Calculations on a Ga atom (neighbours O at 1.82, 1.84, 1.85 and 1.90 Å; nearest metal Ga at 3.01 Å; 3.55 Å from the defect) at interstitial H (charge +1; as a hydroxyl; nearest metals Ga at 2.4 Å, In at 2.6 Å, Ga at 2.8 Å, Ga at 2.9 Å and Zn at 3.0 Å) in amorphous InGaZnO4 (a-InGaZnO4) with LAK ΔSCF on r2SCAN geometries (remark: not checked against measurements; a learned potential made the glass; includes a lasting rearrangement of the glass; without the cell's charged background, about 0.2 eV higher per unit of positive charge) yield an E_B(Ga 2p) − ⟨E_B(Ga 2p, defect-free film)⟩ of 0.32 eV.